Calculated properties

With hybrid DFT (HSE06), we obtain for Oᵢ in β-gallium sesquioxide (total magnetic moment 1 μB for q = -1 and 0 μB for q = -2, metastable configuration at q = -2) (remark: one charge is never the lowest (negative U); such barriers missed their lab check, and real ones can be far lower) a classical electron trapping barrier from configuration-coordinate potential energy curves, defect charge -1 before capture of 0.15 eV and an E_b (Marcus), electron capture, q = -1 of 0.10 eV.
Calculations on subsurface O migration toward the (100) surface of Ir (1.7 O atoms/nm², from the most stable subsurface site within 2.15 Å of the surface to the most stable surface site) with BEEF-vdW + harmonic transition-state theory on rescaled rev-vdW-DF2 geometries and vibrations (remark: the same calculation in rev-vdW-DF2 missed its lab check; the real surface reconstructs, unlike this one) yield a base-10 logarithm of the rate constant in s⁻¹ at 200 °C of 12.5, a base-10 logarithm of the rate constant in s⁻¹ at 300 °C of 12.6 and a base-10 logarithm of the rate constant in s⁻¹ at 400 °C of 12.7.
With LC-ωPBE, we obtain for a regular Si-O bond near the interface of amorphous Y2O3 on amorphous SiO2 (0.7 Å into the amorphous SiO2 from interface 1, total charge 0, reaction: among the atoms of Si-O + a free H atom, a step that breaks Y-O, Y-O and Si-O and forms Y-O, Y-O, Y-O and O-H) (remark: one path at one site in one model; an end point may not be fully relaxed; may include a change elsewhere in the stack; not checked against measurements) an energy difference between final and initial states, E_f − E_i of -0.54 eV.
Calculations on an As vacancy in the interfacial region of pseudomorphic Al₀.₂₅Ga₀.₇₅As on GaAs(001) (5.0 Å from interface 1 on the Al₀.₂₅Ga₀.₇₅As side, at a site with 1 Al and 3 Ga nearest neighbours) with hybrid DFT (HSE06) (remark: one site in one model; one charge is only metastable; this method missed its lab check) yield a (+2/+1) charge transition level above the VBM of Al₀.₂₅Ga₀.₇₅As of -0.20 eV and a distance below the Al₀.₂₅Ga₀.₇₅As CBM of the Fermi level at which charge states +2 and +1 have equal formation energy of 1.77 eV.